compound	symmetry	system	functional	electronic density of states near the Fermi level (within about 0.4 eV) [states/eV per atom]
Sc2Pt8As	P4/mmm	Ge-for-As substitution (Ge_As), 1 in 4	r2SCAN	0.412
Ti2TaMo2	R-3m	neutral Ti vacancy defect (v_Ti), 35-atom cell	r2SCAN	1.021
W3MoSi2C6	P3m1	-	v2-sregTM	0.485
CaV3Sb4	Fmmm	Nb-for-vanadium substitution (Nb_V) (site 1 of 2), 1 in 12	r2SCAN	0.743
Zr6VSb2	P31m	Pb-for-Sb substitution (Pb_Sb), 1 in 6	PBEsol	0.882
Sr4IrPd	C2/c	-	r2SCAN+SOC	0.493
Au2In3Sb	P-4m2	-	OFR2	0.372
MgLaSb2	P4/nmm	neutral Sb vacancy defect (v_Sb) (4-fold site), 32-atom cell	SCAN+rVV10	0.441